Computed values

HfO2 [Pca2_1, no. 29], Si_Hf–v_Hf, C1-symmetric defect with net charge -4; RPBE at r2SCAN's lattice; shortest Si–O bond length at the defect 1.588 angstrom
rutile GeO2, Si_Ge–v_O, C2v-symmetric defect, net charge 0; HSE06 at r2SCAN's lattice; shortest Si–O bond length at the defect 1.673 angstrom
Ru(0001)-p(2×2)-O (θ = 1/4, hcp sites), Si atom (in a molecule with no bond to the surface; bonded to O and 3 C) of intact adsorbed SiMe3(OMe), areal coverage of 0.99 per square nanometer; r2SCAN+rVV10; d(Si–O) 1.68 angstrom; d(Si–C) 1.86 angstrom; height h above the top non-H atom of the adsorbate-free slab 2.5 angstrom
Si0.5Ge0.5(100) with every Si–Ge dimer saturated by OH (on Si) and H (on Ge), adjacent dimers in a row oppositely oriented, surface Si atom (bonded to O and 2 Si, and to F of the adsorbate; 1.6 Å below the adsorbate-free surface's top heavy atom) beside reacted MoF6 (split into F5Mo (on Ge) and F (on Si)), areal coverage of 0.82 per square nanometer; r2SCAN+rVV10 (remark: one random arrangement of the alloy; other products may be lower); d(Si–O) 1.63 angstrom; smallest bonded Si–Si distance 2.34 angstrom; longest Si–Si bond length 2.35 angstrom; Si(surface)-F(adsorbate) bond distance 1.66 angstrom